Relaxed structures from a DFT study of the step O-Ru(C5H5)(CO)2* + H2O → O-Ru(OH)(CO)2* + CpH (earlier: RuCpEt(CO)2 binds at O-H and loses Et as C2H6) on α-cristobalite SiO2(101) with 4.9 single silanols per nm²

They can include metastable forms, forms that only their symmetry keeps from distorting, and reference structures, such as a clean host or a free molecule. Many lattices were held, and may come from another functional. Learned potentials proposed many of the starting structures, and made any amorphous part.

A slab (2 C, 16 H, 67 O, 1 Ru and 32 Si atoms), relaxed in r2SCAN+rVV10 with the first 40 atoms held:
118
Lattice="12.8567 0 0 -2.0524 12.6918 0 0 0 21" pbc="T T F"
H 7.08 2.814 4.75
H 3.353 5.987 4.75
H -0.375 9.16 4.75
H 8.755 12.333 4.75
H 1.73 0.184 5.224
H 10.859 3.357 5.224
H 7.132 6.53 5.224
H 3.405 9.703 5.224
O 5.86 1.102 6.082
Si 6.589 2.542 6.105
O 2.133 4.275 6.082
Si 2.862 5.715 6.105
O 11.262 7.448 6.082
Si -0.866 8.888 6.105
O 7.535 10.621 6.082
Si 8.264 12.061 6.105
O 9.266 0.518 6.524
O 5.539 3.691 6.524
O 1.812 6.864 6.524
O 10.942 10.037 6.524
Si 2.254 0.294 6.593
O 0 2.816 6.648
Si 11.383 3.467 6.593
O 9.129 5.989 6.648
Si 7.656 6.64 6.593
O 5.402 9.162 6.648
Si 3.929 9.813 6.593
O 1.675 12.335 6.648
O 2.383 1.84 7.04
O 11.512 5.013 7.04
O 7.785 8.186 7.04
O 4.058 11.358 7.04
Si 5.232 0.017 7.095
Si 1.505 3.19 7.095
Si 10.634 6.363 7.095
Si 6.907 9.536 7.095
O 7.806 2.577 7.164
O 4.078 5.75 7.164
O 0.351 8.923 7.164
O 9.48 12.096 7.164
Si 9.1 1.715 7.6
O 10.409 2.668 7.62
Si 5.377 4.89 7.605
O 6.681 5.845 7.619
Si 1.649 8.065 7.608
O 2.958 9.011 7.617
Si 10.781 11.252 7.606
O -0.763 12.19 7.616
O 5.273 0.681 8.56
O 1.569 3.81 8.58
O 10.646 6.976 8.59
O 6.946 10.139 8.59
O 8.865 1.104 9.077
O 5.171 4.309 9.103
O 1.42 7.507 9.108
O 10.568 10.811 9.152
O 0.167 2.032 9.917
O 1.963 11.487 9.855
Si 4.674 0.268 9.994
Si 0.905 3.475 10.005
O 9.271 5.266 10.043
O 5.589 8.397 10.038
Si 10.043 6.693 10.062
Si 6.34 9.837 10.052
O 3.548 1.367 10.404
O -0.131 4.648 10.368
O 5.287 11.005 10.417
O 9.048 7.901 10.456
Si 9.427 1.249 10.586
Si 5.688 4.426 10.635
Si 1.945 7.629 10.638
O 10.914 0.609 10.67
O 3.434 7.022 10.749
Si -1.737 10.909 10.668
O 7.17 3.821 10.798
O -0.257 10.293 10.751
O 9.552 2.808 10.993
O 5.859 0.376 11.082
Si 12.381 1.119 11.102
O 2.078 3.449 11.131
Si 8.71 4.186 11.124
O 5.746 5.961 11.128
O 11.243 6.68 11.144
Si 4.963 7.373 11.136
O 2.034 9.167 11.132
Si 1.303 10.611 11.074
O 7.517 9.88 11.155
O -1.605 12.447 11.293
Si 3.39 2.571 11.452
Si -0.325 5.78 11.519
Si 5.086 12.178 11.52
O 8.452 0.429 11.586
O 4.675 3.531 11.551
O 0.96 6.761 11.587
Si 8.852 9.063 11.576
O 10.117 10.076 11.611
O 12.374 2.014 12.442
O 1.527 11.483 12.394
O 8.812 4.793 12.623
O 5.159 7.987 12.628
H 4.955 8.915 12.788
O 3.086 1.803 12.909
H -0.565 4.053 12.875
O -0.612 5.022 12.927
H 9.688 4.999 12.97
O 4.766 11.505 12.967
O 8.728 8.468 13.072
H 3.816 11.488 13.151
H 0.019 1.681 13.262
H 7.959 7.925 13.268
H 2.547 2.308 13.545
Ru 0.16 12.505 13.503
C -0.749 11.018 14.057
O 0.991 1.233 14.311
O -1.304 10.095 14.443
C 1.176 12.331 14.969
H 0.576 1 15.146
O 1.831 12.209 15.902

A slab (2 C, 16 H, 67 O, 1 Ru and 32 Si atoms), relaxed in rev-vdW-DF2 with the first 40 atoms held:
118
Lattice="12.8567 0 0 -2.0524 12.6918 0 0 0 21" pbc="T T F"
H 7.08 2.814 4.75
H 3.353 5.987 4.75
H -0.375 9.16 4.75
H 8.755 12.333 4.75
H 1.73 0.184 5.224
H 10.859 3.357 5.224
H 7.132 6.53 5.224
H 3.405 9.703 5.224
O 5.86 1.102 6.082
Si 6.589 2.542 6.105
O 2.133 4.275 6.082
Si 2.862 5.715 6.105
O 11.262 7.448 6.082
Si -0.866 8.888 6.105
O 7.535 10.621 6.082
Si 8.264 12.061 6.105
O 9.266 0.518 6.524
O 5.539 3.691 6.524
O 1.812 6.864 6.524
O 10.942 10.037 6.524
Si 2.254 0.294 6.593
O 0 2.816 6.648
Si 11.383 3.467 6.593
O 9.129 5.989 6.648
Si 7.656 6.64 6.593
O 5.402 9.162 6.648
Si 3.929 9.813 6.593
O 1.675 12.335 6.648
O 2.383 1.84 7.04
O 11.512 5.013 7.04
O 7.785 8.186 7.04
O 4.058 11.358 7.04
Si 5.232 0.017 7.095
Si 1.505 3.19 7.095
Si 10.634 6.363 7.095
Si 6.907 9.536 7.095
O 7.806 2.577 7.164
O 4.078 5.75 7.164
O 0.351 8.923 7.164
O 9.48 12.096 7.164
Si 9.101 1.71 7.622
Si 5.378 4.886 7.627
Si 1.649 8.06 7.63
O 2.967 9.012 7.648
Si 10.783 11.247 7.628
O -0.754 12.191 7.648
O 10.418 2.668 7.651
O 6.691 5.846 7.651
O 5.272 0.693 8.571
O 1.573 3.817 8.594
O 10.647 6.99 8.6
O 6.952 10.15 8.6
O 8.851 1.085 9.105
O 5.157 4.294 9.132
O 1.406 7.49 9.137
O 10.557 10.798 9.183
O 0.163 2.024 9.944
O 1.957 11.481 9.878
Si 4.661 0.28 10.013
Si 0.895 3.485 10.026
O 9.269 5.26 10.061
Si 10.03 6.706 10.079
O 5.576 8.395 10.051
Si 6.324 9.849 10.066
O 3.513 1.378 10.42
O -0.163 4.661 10.374
O 5.252 11.023 10.414
O 9.008 7.913 10.463
Si 9.431 1.228 10.623
O 10.921 0.559 10.702
Si 5.698 4.411 10.67
Si 1.951 7.606 10.675
Si -1.734 10.889 10.709
O 7.181 3.773 10.822
O 3.442 6.966 10.779
O -0.253 10.242 10.787
O 9.594 2.796 11.027
O 5.842 0.412 11.121
Si 12.386 1.106 11.146
Si 1.312 10.595 11.114
O 2.061 3.481 11.178
Si 8.723 4.173 11.161
O 5.794 5.956 11.167
O 11.229 6.721 11.181
Si 4.972 7.362 11.172
O 2.078 9.153 11.174
O 7.492 9.912 11.198
O -1.573 12.435 11.347
Si 3.373 2.578 11.495
O 8.449 0.421 11.646
O 4.676 3.531 11.612
Si -0.35 5.782 11.556
O 0.959 6.751 11.649
Si 8.824 9.063 11.617
Si 5.063 12.179 11.555
O 10.111 10.067 11.672
O 1.538 11.474 12.445
O 12.361 2.011 12.495
O 8.811 4.781 12.673
O 5.166 7.983 12.676
H 4.936 8.917 12.837
H -0.607 4.02 12.897
O 3.063 1.795 12.96
O -0.674 5 12.958
H 9.699 4.976 13.029
O 4.721 11.472 12.998
O 8.686 8.446 13.117
H 3.755 11.456 13.163
H 0 1.665 13.326
H 7.882 7.932 13.309
H 2.517 2.303 13.605
Ru 0.159 12.485 13.561
C -0.737 10.987 14.13
O 0.977 1.209 14.378
O -1.284 10.055 14.533
C 1.179 12.325 15.032
H 0.574 0.979 15.232
O 1.836 12.214 15.978

A slab (2 C, 16 H, 67 O, 1 Ru and 32 Si atoms), relaxed in PBEsol with the first 40 atoms held:
118
Lattice="12.8567 0 0 -2.0524 12.6918 0 0 0 21" pbc="T T F"
H 7.08 2.814 4.75
H 3.353 5.987 4.75
H -0.375 9.16 4.75
H 8.755 12.333 4.75
H 1.73 0.184 5.224
H 10.859 3.357 5.224
H 7.132 6.53 5.224
H 3.405 9.703 5.224
O 5.86 1.102 6.082
Si 6.589 2.542 6.105
O 2.133 4.275 6.082
Si 2.862 5.715 6.105
O 11.262 7.448 6.082
Si -0.866 8.888 6.105
O 7.535 10.621 6.082
Si 8.264 12.061 6.105
O 9.266 0.518 6.524
O 5.539 3.691 6.524
O 1.812 6.864 6.524
O 10.942 10.037 6.524
Si 2.254 0.294 6.593
O 0 2.816 6.648
Si 11.383 3.467 6.593
O 9.129 5.989 6.648
Si 7.656 6.64 6.593
O 5.402 9.162 6.648
Si 3.929 9.813 6.593
O 1.675 12.335 6.648
O 2.383 1.84 7.04
O 11.512 5.013 7.04
O 7.785 8.186 7.04
O 4.058 11.358 7.04
Si 5.232 0.017 7.095
Si 1.505 3.19 7.095
Si 10.634 6.363 7.095
Si 6.907 9.536 7.095
O 7.806 2.577 7.164
O 4.078 5.75 7.164
O 0.351 8.923 7.164
O 9.48 12.096 7.164
Si 9.102 1.713 7.616
O 10.415 2.669 7.639
Si 5.38 4.89 7.622
O 6.689 5.847 7.638
Si 1.65 8.062 7.626
O 2.965 9.012 7.636
Si 10.784 11.25 7.623
O -0.755 12.19 7.635
O 5.266 0.676 8.573
O 1.578 3.802 8.594
O 10.638 6.977 8.601
O 6.951 10.136 8.6
O 8.862 1.102 9.103
O 5.184 4.324 9.137
O 1.415 7.52 9.142
O 10.57 10.828 9.185
O 0.141 2.041 9.949
O 1.944 11.492 9.913
Si 4.661 0.282 10.019
Si 0.895 3.484 10.023
O 9.246 5.28 10.078
Si 10.028 6.71 10.083
O 5.553 8.413 10.061
Si 6.321 9.85 10.064
O 3.53 1.393 10.416
O -0.146 4.675 10.352
O 5.268 11.039 10.399
O 9.032 7.932 10.467
Si 9.411 1.255 10.627
O 10.901 0.604 10.738
Si 5.684 4.453 10.685
Si 1.924 7.636 10.69
Si -1.756 10.937 10.719
O 3.417 7.021 10.817
O -0.277 10.304 10.833
O 7.164 3.836 10.891
O 9.552 2.817 11.034
O 5.844 0.413 11.117
Si 12.366 1.148 11.165
O 2.055 3.471 11.175
Si 8.715 4.206 11.193
O 5.747 5.99 11.193
O 11.229 6.711 11.176
Si 4.947 7.404 11.196
O 2.017 9.174 11.21
O 7.484 9.904 11.194
Si 1.288 10.627 11.151
O -1.608 12.475 11.359
Si 3.376 2.589 11.488
Si -0.353 5.774 11.543
Si 5.063 12.181 11.543
O 8.434 0.436 11.641
O 4.659 3.56 11.602
O 0.941 6.756 11.645
Si 8.825 9.078 11.614
O 10.086 10.107 11.665
O 12.366 2.06 12.507
O 1.539 11.505 12.479
O 8.873 4.802 12.698
O 5.159 8.037 12.686
H -0.61 3.983 12.834
H 4.964 8.984 12.825
O -0.688 4.966 12.923
O 3.086 1.814 12.954
H 9.786 4.978 13.001
O 4.706 11.46 12.971
O 8.694 8.474 13.114
H 3.734 11.466 13.116
H 0.058 1.727 13.322
H 7.892 7.956 13.303
H 2.467 2.281 13.576
Ru 0.199 12.547 13.574
C -0.731 11.097 14.169
O 1.046 1.317 14.326
O -1.312 10.198 14.598
C 1.171 12.389 15.06
H 0.672 1.155 15.208
O 1.798 12.281 16.026
